[ωB97M-V//r2SCAN+rVV10] methylated amorphous SiO2 (a model of SiOCH), with 2.8 Si-CH3 and 1.4 OH per nm², reaction O-H* + Ru(dmpd)2 → O-Ru(dmpd)* + Hdmpd (Ru(dmpd)2 = bis(2,4-dimethylpentadienyl)ruthenium), 1.45 nm² cell (remark: not checked against measurements; one patch of a glass that a learned potential made; the slab may have a lower form): ΔE, separated reactants → adsorbed products = -0.57 eV, net reaction energy with reactants and products at infinite separation = 0.95 eV, ΔE_des (gaseous product) = 1.52 eV
[r2SCAN+rVV10//rev-vdW-DF2] the reaction RuCl2(CO)3* + Zn* → RuCl(CO)3* + ZnCl* on Ru(0001) (remark: this method puts whole depositions too far uphill): Δ_rE for separately adsorbed species = -0.42 eV
[RPBE//rev-vdW-DF2] surface reaction CH3OH_ads → CH3_ads + OH_ads at the Al/Sc-terminated (111) surface of Al3Sc (remark: not checked against measurements): Δ_rE for separately adsorbed species = -1.18 eV
[optB88-vdW//rev-vdW-DF2] the reaction SiH3I* → SiH3* + I* on Si-terminated tetragonal WSi2(112) (remark: not checked against measurements): Δ_rE for separately adsorbed species = -1.31 eV
[optB88-vdW//r2SCAN+rVV10] pristine Mo(110), reaction CF3COOH → C2OF3* + O* + H* (in which further bonds part too), 1.12 nm² supercell (remark: not checked against measurements; other bonds change too): adsorbed-product state energy with respect to the isolated reactants (with annealing of the surface) = -4.71 eV
[optB88-vdW//rev-vdW-DF2] dissociation of adsorbed CH2CNHCH into adsorbed CH2CNHC and H on Co(0001) (remark: not checked against measurements): Δ_rE for separately adsorbed species = 0.02 eV
[HSE06-D3(BJ)//r2SCAN+rVV10] β-Si3N4(0001) bearing 6.0 NH2 groups and 6.0 NH groups per nm², reaction N-H* + N-Hf(NEtMe)3* → (N)2Hf(NEtMe)2* + HNEtMe (later ligand exchange; following N-H* + Hf(NEtMe)4 → N-Hf(NEtMe)3* + HNEtMe; the grafted Hf is bonded to one NH and one NH2 of the surface), 1.50 nm² surface cell (remark: not checked against measurements): energy of reaction to the separated products = 0.34 eV, reaction energy to separated products at the most favorable site found = 0.24 eV, reaction energy to the adsorbed products, before desorption = -0.04 eV, desorption energy of the volatile product = 0.37 eV
[rev-vdW-DF2] dissociation of adsorbed SiOH into adsorbed OH and Si on W(110) (remark: not checked against measurements): Δ_rE for separately adsorbed species = -0.16 eV
[RPBE//rev-vdW-DF2] reaction MoH2Cp2* → MoHCp2* + H* on Mo/N-terminated β-Mo2N(001) (remark: this method puts whole depositions too far uphill): Δ_rE for separately adsorbed species = 0.34 eV
[HSE06-D3(BJ)//r2SCAN+rVV10] a-TiO2 (4.1 OH/nm²), reaction [C4H9O3P]H* + MoCl5 → [C4H9O3P]MoCl4* + HCl at a full inhibitor layer of butylphosphonic acid (bound by BuPO3H2 + OH* → PC4H10O3* + H2O; 3.4 per nm²), less one molecule per cell,, 1.46 nm² supercell (remark: not checked against measurements; one patch of a glass that a learned potential made; the reference layer relaxed to a lower form): net reaction energy with reactants and products at infinite separation = -0.36 eV
[r2SCAN+rVV10] otherwise bare Si0.75Ge0.25(001)-2×1 surface, biaxially strained by −1.0% to match the in-plane lattice of Si, reaction Cl* + H* → HCl(g) (recombinative desorption) at the two atoms of one dimer (Si-Cl and Ge-H), 2.36 nm² surface cell (remark: not checked against measurements; one random arrangement of the alloy): energy of reaction to the separated products = 2.44 eV, reaction energy to the adsorbed products, before desorption = 2.10 eV, desorption energy of the volatile product = 0.34 eV
[optB88-vdW//rev-vdW-DF2] reaction Si(CH3)2(N(C(CH3)(NCH3))(CH3))* → Si(CH3)(N(C(CH3)(NCH3))(CH3))* + CH3* on Ni(111) (remark: not checked against measurements): Δ_rE for separately adsorbed species = 0.15 eV
[r2SCAN+rVV10//rev-vdW-DF2] the reaction CHNH2* → NH2* + CH* on Si-terminated C49-TiSi2(021) (axes a < c < b) (remark: not checked against measurements): Δ_rE for separately adsorbed species = -1.84 eV
[RPBE//rev-vdW-DF2] reaction CH2N* → CH2* + N* on Si-terminated ZrSi2(021) (axes c < a < b) (remark: not checked against measurements): Δ_rE for separately adsorbed species = -0.52 eV
[r2SCAN+rVV10//rev-vdW-DF2] C6* (chain) → CCCC* + C2* on Al/Rh-terminated RhAl(110), chain-C6: a chain of bare carbon atoms (remark: not checked against measurements): Δ_rE for separately adsorbed species = 0.08 eV
[rev-vdW-DF2] the reaction BHCl2* → BCl2* + H* on Ir(111) (remark: not checked against measurements): Δ_rE for separately adsorbed species = -0.67 eV
[rev-vdW-DF2] reaction Ni(Cp)* → Ni(cyclo[CCHCHCHCH])* + H* on Al/Ni-terminated NiAl(110) (remark: this method puts whole depositions too far uphill): Δ_rE for separately adsorbed species = 1.05 eV
[HSE06-D3(BJ)//r2SCAN+rVV10] otherwise pristine Si(001)-2×1 surface except for one C atom located just underneath the site, reaction SiH2* → SiH* + H* (decomposition of an adsorbed fragment; the group's H moves to a surface Si atom that is bonded to its site) bridging neighbouring atoms of two dimers in one row (Si and Si), 2.36 nm² surface cell (remark: not checked against measurements; a state with two lone dangling bonds may have a lower, spin-polarized form): reaction energy ΔE = -0.07 eV
[r2SCAN+rVV10] Si(110) whose top-layer Si atoms each carry one H, etch step (*Si)(*SiH)2SiCl + Cl(g) → (*SiH)2SiCl2 + *Si• (Cl• breaking the Si-Si back bond), 1.25 nm² surface cell (remark: not checked against measurements; without the halogen atom's spin-orbit coupling): energy change from the separated reactants to the product = -1.73 eV
[r2SCAN on r2SCAN+rVV10 geometries] OH-containing amorphous SiO2 (OH/Si molar ratio 1/6, cell composition Si36O75H6), reaction Si-O + HF → Si-F + H-O of one molecule with one Si-O bond, one bond chosen for product stability, 1.62 Å long, coordination 4 O at the attacked Si and 2 Si at the leaving O, angle at that O 138° (remark: the same calculation in r2SCAN+rVV10 missed its lab check on reaction energies; the glass is a bond-switching model): reaction energy relative to the gas-phase molecule and the pristine glass (negative = exothermic) = -0.68 eV
[HSE06-D3(BJ)//r2SCAN+rVV10 with a CCSD(T) cluster correction] Si0.5Ge0.5(100)-(2×1), with one H on each dimer atom, etch step (*Si)2SiH2 + H(g) → (*Si)SiH3 + *Si• (H• breaking the Si-Si back bond; once the site has reacted with 1 H2), at a site with one Si that starts bonded to H at 1.49, H at 1.49, Si at 2.35 and Si at 2.35 Å, whose 2.35 Å bond breaks, 1.22 nm² cell (remark: not checked against measurements; one random arrangement of the alloy): E_rxn (product minus isolated reactants) = -1.05 eV
[ωB97M-V//r2SCAN+rVV10] amorphous Ta2O5 with 4.7 OH per nm², reaction Ru(EtCp)(NC4H4) → RuC11H13N(H)* (in which the surface's O-H bond parts, with what it took from the surface in brackets; Ru(EtCp)(NC4H4) = (ethylcyclopentadienyl)(pyrrolyl)ruthenium), 1.27 nm² cell (remark: not checked against measurements; one patch of a glass that a learned potential made; the path is probably at a poor site; the slab has a lower form): ΔE, separated reactants → adsorbed products = -1.76 eV
[r2SCAN+rVV10//rev-vdW-DF2] cyclo[CH(O)CH2CHCHCHCH](ads) + O(ads) → cyclo[CH(O)CHCHCHCHCH](ads) + OH(ads) on Rh(111) (remark: not checked against measurements; the slab's lower magnetic state isn't used): Δ_rE for separately adsorbed species = -0.29 eV
[rev-vdW-DF2] TiI4* + H* -> TiI3* + HI* step on the Al-terminated Al3Ti(110) slab (remark: this method puts whole depositions too far uphill): Δ_rE for separately adsorbed species = 1.34 eV
[ωB97M-V//r2SCAN+rVV10] model native oxide of Mo: a-MoO3, 4.1 OH nm⁻², reaction O-[C3H9Si]* + MoO2Cl2 → O-MoOCl2(O[C3H9Si])* at a full inhibitor layer of (dimethylamino)trimethylsilane (bound by SiMe3(NMe2) + H* → SiC3H9* + C2H7N; 2.7 per nm²), 1.46 nm² supercell (remark: not checked against measurements; one patch of a glass that a learned potential made): ΔE, separated reactants → adsorbed products = -0.29 eV
[r2SCAN+rVV10//rev-vdW-DF2] the reaction SiCl2N(CH3)2* → N(CH3)2* + SiCl2* on Si-terminated PtSi(011) (axes b < a < c) (remark: not checked against measurements): Δ_rE for separately adsorbed species = 0.22 eV
[RPBE//rev-vdW-DF2] the reaction Ti(CH3CH(CH3)O)2(NH)* → Ti(CH3CH(CH3)OH)(CH3CH(CH3)O)N* on N/Ti-terminated TiN(100) (remark: this method puts whole depositions too far uphill): Δ_rE for separately adsorbed species = 1.47 eV
[RPBE//rev-vdW-DF2] reaction Al(N(CH3)2)* + H* → Al* + HN(CH3)2* on Al-terminated Al3Ta(110) (remark: this method puts whole depositions too far uphill): Δ_rE for separately adsorbed species = -0.52 eV
[PBE0-D3(BJ) on r2SCAN+rVV10 geometries] Si36N22C28H54 model of a-SiCN:H at 39 at% H, reaction Si-CH3 + HBr → Si-Br + CH4 of one molecule with one Si-CH3 bond, minimum from a search over such bonds (remark: the same calculation in r2SCAN+rVV10 missed its lab check on reaction energies; the glass is a bond-switching model): overall reaction energy from the separated molecule and glass to the reacted glass and gaseous by-product (negative if exothermic) = -1.39 eV
[rev-vdW-DF2] the reaction CH3N* → CH3* + N* on Co/Si-terminated CoSi2(110) (remark: not checked against measurements): Δ_rE for separately adsorbed species = 0.57 eV
[RPBE//rev-vdW-DF2] *SiI3N(C(CH3)(NCH3))(CH3) dissociation to *Me-amd + *SiI3 on the Ni termination of δ-Ni2Si(100) (unit cell with b < a < c), Me-amd: N,N'-dimethylacetamidinate (remark: not checked against measurements; a lower, chelated state may have been missed): Δ_rE for separately adsorbed species = -1.62 eV
[HSE06-D3(BJ)//r2SCAN+rVV10] amorphous HfO2 with 6.7 OH per nm², reaction [C4H9S]* + HfCp2Cl2 → Cl* + [C4H9S]Hf(C5H5)2Cl (HfCp2Cl2 = dichlorobis(cyclopentadienyl)hafnium) at a full inhibitor layer of butanethiol (bound by BuSH + OH* → C4H9S* + H2O; 3.3 per nm²), 1.19 nm² cell (remark: not checked against measurements; one patch of a glass that a learned potential made): ΔE, separated reactants → adsorbed products = -0.49 eV